First-principles data

At the r2SCAN level, a CrMn electrode on amorphous SiO₂ (remark: a learned potential made the glass) shows a W_sep (unrelaxed) of 1.495 J m⁻².

At the r2SCAN level, the Rh-Ni-Sn compound Rh₂NiSn in #225 shows an occupation n_5p per Sn atom of 2.7 and a centroid of the occupied Sn 5p PDOS (EF = 0) of -4.50 eV.

According to r2SCAN, the calcium bismuth iridium oxide Ca₂BiIrO₆ in #14 has a principal component of the electric field gradient at the iridium site of 15.7 ×10²¹ V/m², a ηQ(Ir) of 1, a magnitude of e²qQ/h at the Ir site of 310 MHz and a frequency of the uppermost Ir NQR line of 179 MHz.

According to r²SCAN+SOC, the sodium manganese sulfide Na₂MnS₃ in #12 has a manganese orbital moment m_orb for the [0.35 0 1] spin direction of 0.002 Bohr magnetons and a μ_orb of Mn (spins ∥ b) of 0.001 Bohr magnetons.

According to r²SCAN+rVV10, the 197Au Mössbauer spectrum of rubidium potassium gold oxide Rb₂KAuO₂ in #58 has a QS(Au) of -6.01 mm/s, a principal component of the electric field gradient at the gold site of -56.6 ×10²¹ V/m² and a ηQ(Au) of 0.10.

At the r2SCAN level, Ti₃O₃N₂ in #8 shows a conduction-band polaron mass of 1.6 m_e.

At the HSE06+SOC level, electrons in BaCeO3 in Imma (remark: The electrons are so heavy that they may hop rather than move in bands, which the calculation assumes) shows a thermoelectric power at 300 K and a carrier density of 1e+18 cm⁻³ of -774 μV/K, a thermoelectric power at 300 K and a carrier density of 1e+19 cm⁻³ of -575 μV/K, a thermoelectric power at 300 K and a carrier density of 1e+20 cm⁻³ of -378 μV/K and a thermoelectric power at 300 K and a carrier density of 1e+21 cm⁻³ of -190 μV/K.

At the r2SCAN level, the rubidium platinum iridium oxide RbPtIrO₆ in #149 shows a principal component of the electric field gradient at the iridium site of -43.4 ×10²¹ V/m² and a ηQ(Ir) of 0.00.